First-principles data

According to DD-PBE0, interstitial H at the Σ3 (112)[1-10] symmetric tilt grain boundary in diamond-cubic Si (q = 0, boundary area per solute 1.45 nm²) (remark: not checked against measurements) has a solute binding energy at the most stable site relative to an interstitial site in bulk Si, negative if bound of -0.58 eV.